DFT results

Calculations on atomic F adsorbed on bare cubic TaN(100), distorted (coverage 0.65 per nm²) with vdW-DF2 (remark: distant slab atoms move, so it may depend on the cell's size; the thin slab distorts; the surface is metastable, as it has a lower form) yield a shortest bond from adsorbate F to surface Ta of 1.95 Å.